Simulation summary

- hydroxylated α-cristobalite SiO2(101) (single silanols, 4.9 OH/nm²), Cl atom (bonded to 2 Al) of intact adsorbed Al2Cl6, at a coverage of 0.61/nm²: r2SCAN ΔSCF on r2SCAN+rVV10 geometries (remark: its lab check passed, but had no case like this; partly dissociated, with a bond stretched by over 18%; at best metastable, as a reacted form is lower) Cl 2p3/2 BE (vs. E_vac of the adsorbate-free surface, one-point calibration to experiment) 206.19 eV